Lu + Ta system (two neutral atoms in free space), lowest state found, head-on (180° c.m. scattering), c.m. energies | scalar-relativistic Hartree-Fock (remark: not checked against measurements) | internuclear separation at closest approach for E = 300 eV 0.971 Å | internuclear separation at closest approach for E = 1000 eV 0.747 Å | internuclear separation at closest approach for E = 3000 eV 0.570 Å
Lu + Re system (two neutral atoms in free space), lowest state found, head-on (180° c.m. scattering), c.m. energies | scalar-relativistic r2SCAN (remark: not checked against measurements; lacks spin-orbit coupling, which matters here) | internuclear separation at closest approach for E = 1 eV 1.847 Å | internuclear separation at closest approach for E = 3 eV 1.761 Å | internuclear separation at closest approach for E = 10 eV 1.605 Å | internuclear separation at closest approach for E = 30 eV 1.413 Å | internuclear separation at closest approach for E = 100 eV 1.183 Å